First-principles data

When tetragonal Ca2Pt7ZnP3 [I-4m2, No. 119] is calculated with DFT-r2SCAN, the rigidity modulus is 54.9 GPa, the Young's modulus is 148 GPa, the transverse contraction ratio is 0.35, the crystal density is 12.3 g cm⁻³, the bulk modulus (K) is 166 GPa and the universal elastic anisotropy index is 0.01. When La4CoBi2 [I4/mmm] is calculated with r2SCAN+rVV10, the rigidity modulus is 28.2 GPa, the Young's modulus is 72.4 GPa, the transverse contraction ratio is 0.28, the crystal density is 7.73 g cm⁻³, the bulk modulus (K) is 55.9 GPa and the universal elastic anisotropy index is 0.19. We ran DFT-r2SCAN on BaY2F8 [P4/mmm] and found that its rigidity modulus is 36.9 GPa, its Young's modulus is 94.0 GPa, its transverse contraction ratio is 0.27, its crystal density is 4.23 g cm⁻³, its bulk modulus (K) is 68.3 GPa and its universal elastic anisotropy index is 0.38. Experimentally, BaY2F8 (monoclinic, C2/m) has a density of 4.97 g/cm³ (single crystal). We ran DFT-r2SCAN on ZrCrSi2 [Pbam] and found that its rigidity modulus is 112 GPa, its Young's modulus is 264 GPa, its transverse contraction ratio is 0.18, its crystal density is 5.47 g cm⁻³, its bulk modulus (K) is 134 GPa and its universal elastic anisotropy index is 0.06. We ran DFT-r2SCAN on Y2Cu2Al3 [C2/m] and found that its rigidity modulus is 50.0 GPa, its Young's modulus is 127 GPa, its transverse contraction ratio is 0.27, its crystal density is 4.92 g cm⁻³, its bulk modulus (K) is 89.2 GPa and its universal elastic anisotropy index is 1.3. When triclinic Ta4Nb2Mo [P-1, No. 2] is calculated with DFT-r2SCAN, the rigidity modulus is 53.3 GPa, the Young's modulus is 147 GPa, the transverse contraction ratio is 0.38, the crystal density is 13.5 g cm⁻³, the bulk modulus (K) is 202 GPa and the universal elastic anisotropy index is 0.19. We ran DFT-r2SCAN on monoclinic CrPd2Au6 [C2/m, No. 12] and found that its rigidity modulus is 35.7 GPa, its Young's modulus is 99.3 GPa, its transverse contraction ratio is 0.39, its crystal density is 16 g cm⁻³, its bulk modulus (K) is 154 GPa and its universal elastic anisotropy index is 0.75. We ran DFT-r2SCAN on monoclinic Sc3CuSn3 [C2/m, No. 12] and found that its rigidity modulus is 36.8 GPa, its Young's modulus is 95.6 GPa, its transverse contraction ratio is 0.30, its crystal density is 6.05 g cm⁻³, its bulk modulus (K) is 80.0 GPa and its universal elastic anisotropy index is 0.98. We ran r2SCAN+rVV10 on Ba4BiPO [I4mm] and found that its rigidity modulus is 19.2 GPa, its Young's modulus is 49.4 GPa, its transverse contraction ratio is 0.28, its crystal density is 5.53 g cm⁻³, its bulk modulus (K) is 38.2 GPa and its universal elastic anisotropy index is 0.13. We ran DFT-r2SCAN on CrNi15Zn4 [P4/mmm] and found that its rigidity modulus is 86.9 GPa, its Young's modulus is 227 GPa, its transverse contraction ratio is 0.30, its crystal density is 9.02 g cm⁻³, its bulk modulus (K) is 194 GPa and its universal elastic anisotropy index is 1.3. We ran DFT-r2SCAN on rhombohedral BaAu2Zn [R-3m, No. 166] and found that its rigidity modulus is 22.4 GPa, its Young's modulus is 59.4 GPa, its transverse contraction ratio is 0.33, its crystal density is 9.75 g cm⁻³, its bulk modulus (K) is 56.2 GPa and its universal elastic anisotropy index is 0.24. When Ni3SiB [C2/m] is calculated with DFT-r2SCAN, the rigidity modulus is 72.7 GPa, the Young's modulus is 196 GPa, the transverse contraction ratio is 0.35, the crystal density is 7.28 g cm⁻³, the bulk modulus (K) is 208 GPa and the universal elastic anisotropy index is 0.89. We ran DFT-r2SCAN on tetragonal YMgRh2 [P4/mmm, No. 123] and found that its rigidity modulus is 51.4 GPa, its Young's modulus is 135 GPa, its transverse contraction ratio is 0.31, its crystal density is 7.64 g cm⁻³, its bulk modulus (K) is 119 GPa and its universal elastic anisotropy index is 0.15. We ran r2SCAN+rVV10 on tetragonal Sc5Bi4 [I4/m, No. 87] and found that its rigidity modulus is 18.6 GPa, its Young's modulus is 48.7 GPa, its transverse contraction ratio is 0.31, its crystal density is 6.64 g cm⁻³, its bulk modulus (K) is 42.0 GPa and its universal elastic anisotropy index is 1.9. We ran DFT-r2SCAN on trigonal Ba2Mg12Ge7 [P-3, No. 147] and found that its rigidity modulus is 40.9 GPa, its Young's modulus is 96.6 GPa, its transverse contraction ratio is 0.18, its crystal density is 3.77 g cm⁻³, its bulk modulus (K) is 50.6 GPa and its universal elastic anisotropy index is 0.06. When monoclinic Hf2Zr3Co2 [C2/m, No. 12] is calculated with DFT-r2SCAN, the rigidity modulus is 40.4 GPa, the Young's modulus is 108 GPa, the transverse contraction ratio is 0.34, the crystal density is 9.24 g cm⁻³, the bulk modulus (K) is 109 GPa and the universal elastic anisotropy index is 0.83.